Simulation summary

DFT-PBEsol run on Y2In [P63/mmc], +1.2% uniaxial strain along [1-100] finished: lowest optical phonon frequency at Γ (imaginary shown as negative) = 64.00 1/cm
PET-OMat-S (machine-learned potential) run on SrCaTe6 [P-4] finished: lowest optical phonon frequency at Γ (imaginary shown as negative) = 18.22 1/cm